DFT (r2SCAN) predicts that BaAgInGe2 (space group I-4m2) has a volume of 25 Å³/atom.
r2SCAN+rVV10 gives C8H10O2 (space group P21/c) a volume of 8 Å³/atom.